crystal  case  theory  remark  result
Si(100)-(2×1), with one F on each dimer atom  etch step (*O)2(*SiF)SiF + HF(g) → (*O)(*SiF)SiF2 + *OH (HF breaking the Si-O back bond; O inserted in two of its back bonds), 1.18 nm² cell  HSE06-D3(BJ)//r2SCAN+rVV10  its k-points omit Γ, so the gap may be too wide  calculated band gap of the thin slab before the reaction step, including surface states 2.03 eV; vacuum-referenced highest occupied eigenvalue of the slab prior to the step -7.16 eV; E_LUMO − E_vac of the slab before reaction -5.14 eV; calculated thin-slab energy gap with the products still on the surface, taking surface states into account 2.07 eV
OH-functionalized amorphous SiO2 at 4.1 OH/nm²  etch step (*O)Si(OH)3 + HF(g) → *OH + SiF(OH)3(g) (HF breaking the last Si-O back bond; once the site has reacted with 2 H2O), at the Si atom initially coordinated to four O atoms at 1.61, 1.61, 1.63 and 1.65 Å, breaking the 1.63 Å bond, 1.45 nm² supercell  HSE06-D3(BJ)//r2SCAN+rVV10  one patch of a glass that a learned potential made; one site of one small amorphous model; the surface is metastable, as it has a lower form  calculated band gap of the thin slab before the reaction step, including surface states 7.34 eV; vacuum-referenced highest occupied eigenvalue of the slab prior to the step -8.98 eV; E_LUMO − E_vac of the slab before reaction -1.64 eV; calculated electronic band gap of the thin slab model at the end of the step, including surface states, with any evolved gas removed 7.53 eV; vacuum-referenced energy of the slab's highest occupied state after reaction and desorption of any volatile product -8.93 eV; position of the slab's lowest empty electronic level after the step and loss of any gaseous product (vacuum level set to zero) -1.40 eV